First-principles data

Q: What does r²SCAN+D3(BJ) give for Li2MgI4 [#65]?
A: The calculated Eg is 4.0 eV.

Task: estimate the DFT (PBEsol) result for YLaAl2Si2 [#164] (on the lattice of CaLaAl2Si2).
Answer: mean density of states in a window of roughly ±0.2 eV centred on EF 0.278 states/eV per atom, polarization-averaged intraband plasma energy 2.699 eV, c-axis Drude plasma frequency 2.360 eV, direction-averaged resistivity scaling figure of merit (ρ0λ) 35.55 10⁻¹⁶ Ω m², basal-plane ρλ 32.25 10⁻¹⁶ Ω m² and ρλ product along [001] 44.71 10⁻¹⁶ Ω m²

Q: What does DFT (PBEsol) give for Y2PdSn3 [#8]?
A: The average volume per atom is 23 Å³/atom.

Task: estimate the HSE06 hybrid DFT result for Rb3YCl6 [#148] (on the lattice of Rb3LaCl6).
Answer: minimum optical phonon frequency ω_min at the Γ point (imaginary modes negative) 47.53 cm⁻¹